First-principles data

Formula	Space group	Functional	Remark	Energy relative to wurtzite [meV atom⁻¹]
beta-BeO	-	PBE+D3(BJ)	-	19.52
rocksalt ZnTe	Fm3̄m	AM05	doubtful: it includes the strain energy of another functional's geometry	258.3
zincblende CdSe	-	DFT-LDA	doubtful: it includes the strain energy of another functional's geometry	-1.94
rocksalt ZnO	-	SCAN	doubtful: it includes the strain energy of another functional's geometry	122.3